Computed values

formula, space group, case, theory, remark, result
"Ti-substituted Pca2₁ Hf₀.₅Zr₀.₅O₂, 12.5% of cation sites", -, "(001) thin film under 0% biaxial strain, one quasirandom Hf₁₄Zr₁₄Ti₄O₆₄ supercell", DFT (PBEsol), not checked against measurements, "average clamped static dielectric constant 29.2; out-of-plane static relative permittivity of the film, strain-clamped 30.9; mean optical dielectric constant 5.61; ε_11^S (static, a = long axis) 24.5; strain-clamped static dielectric constant ε_bb 32.2; ε_c at fixed strain (static, polar axis) 30.9"
surface reaction Al(N(CH₃)₂)3(ads) + TiF₄(ads) → Al(N(CH₃)₂)3F(ads) + TiF₃(ads) on Al-terminated γ-TiAl(110), -, -, r2SCAN+rVV10//rev-vdW-DF2, this method puts whole depositions too far uphill; the energy of spin polarization is rev-vdW-DF2's; the slab's lower magnetic state isn't used, "reaction energy E_rxn, non-interacting separate adsorbates 0.75 eV"
O-substituted wurtzite Al₀.₇₅Sc₀.₂₅N (anion-site fraction 6.25%) with compensating cation vacancies (cation-site fraction 2.08%), -, "(0001) thin film under 0% biaxial strain, one quasirandom Al₃₅Sc₁₂N₄₅O₃ supercell", r2SCAN+rVV10, -, ρ 3.330 g/cm³; effective polar phonon frequency (⊥ c) 623 cm^-1; effective polar phonon frequency along the c axis 516 cm^-1
free pair of neutral beryllium and boron atoms, -, "head-on approach along the lowest potential curve found, at the stated c.m. energy", scalar-relativistic CCSD(T), not checked against measurements, apsis of the collision at 1000 eV 0.1447 angstrom; apsis of the collision at 3000 eV 0.0666 angstrom
β-Si3N4, P63/m, "C on Si's site next to O on N's site, charge -2, spin 1/2, on the N site with 3 Si at a mean 1.74 Å, about C1 symmetry, nucleus: C with 2 N at 1.45 to 1.46 Å and 1 Si at 1.95 Å, part of the defect and with the most spin", HSE06 hybrid DFT, -, ¹³C isotropic hyperfine parameter a_iso 177 MHz; dipolar ¹³C hyperfine coupling constant T (A∥ = a_iso + 2T) 76.9 MHz; Voronoi atomic spin population ρ 0.699 electrons; N_s↑ − N_s↓ in the atom's PAW sphere 0.038 electrons; integrated p spin density inside the atomic PAW sphere 0.404 electrons
polar orthorhombic HfO₂ (space group Pca2_1) with 6.25% of the cations replaced by In and 6.25% by Nb, -, "zero external stress, single Hf₂₈In₂Nb₂O₆₄ SQS cell, concerted ferroelectric switching by O migration across the cation layers via Pbcm", DFT-LDA, not checked against measurements, "barrier height for polarization switching 156.0 meV per formula unit; relative energy of the reversed state (initial state = 0, dopants not redistributed) 1.2 meV per formula unit; P_s = ΔP/2 along the c axis 67.4 μC/cm²"
CH2CNHC adsorbed on Ni(111), -, -, rev-vdW-DF2, -, "d_min(C–Ni), adsorbate C to surface Ni 1.82 angstrom; d_min(N–Ni), adsorbate N to surface Ni 2.16 angstrom; maximum C-N bond length within the adsorbate 1.42 angstrom; adsorbate N–H bond length 1.03 angstrom; d(C–C) in the adsorbate 1.42 angstrom; maximum C-H bond length within the adsorbate 1.10 angstrom"
CoSi, "P2₁3, No. 198", "carbon trapped by the cobalt vacancy, C coordinated by 2 Co and 4 Si, vacancy formation energy included, C referenced to diamond and removed Co to elemental Co", r2SCAN+rVV10 on rescaled r2SCAN geometries, not checked against measurements, solution energy without ZPE correction 5.01 eV
gaseous SiHF2Cl, -, name: chlorodifluorosilane, ωB97M-V//ωB97X-D3(BJ), the ion is at best metastable, Si 3p character of the added electron's orbital in the geometry-optimised anion 39 %; Si 3s character of the added electron's orbital in the geometry-optimised anion 24 %; Cl 3p character of the added electron's orbital in the geometry-optimised anion 17 %; F 2p character of the added electron's orbital in the geometry-optimised anion 10 %; fraction of the relaxed anion's excess-electron orbital outside the occupied free-atom shells 6 %; excess-electron orbital RMS radius (optimised anion) 1.8 angstrom
Al atom inserted into amorphous MgAl₂O₄, -, "charge state +3, ground-state site in each structural model, averaged over models", r2SCAN meta-GGA, a learned potential made the glass, electrons lost by Al according to Bader charge analysis 2.58 e; total spin moment of the cell 0 μ_B
Ga(NMe2)3 adsorbed on bare Cu(111), -, "molecular adsorbate, areal density 0.67 nm⁻²", vdW-DF2, -, d_min(Ga_ads-Cu_surf) 2.61 angstrom
"SiI₃N(CH₃)₂(ads) on Si-terminated MoSi₂(112), tetragonal phase", -, -, rev-vdW-DF2, this method missed its lab check, "adsorption energy E_ads (negative = bound) -1.19 eV; formation energy relative to CH₄(g), NH₃(g), SiH₄(g), HI(g) and H₂(g) -1.85 eV"